Calculated properties

compound  case  theory  remark  shortest oxygen–copper distance, from the molecule to the surface [Å]  shortest hydrogen–nitrogen distance, from the molecule to the surface [Å]  relative lengthening of the molecule's most elongated O-H bond upon adsorption [%]  Bader charge of the adsorbate [e]
clean Cu(111)  H2O adsorbed on a full inhibitor layer of benzotriazole (bound by benzotriazole → C6H4N3* + ½ H2; 4.7 per nm²), supercell area of 1.48 nm²  r2SCAN+rVV10  includes a rearrangement of the surface  2.15  1.54  7  0.00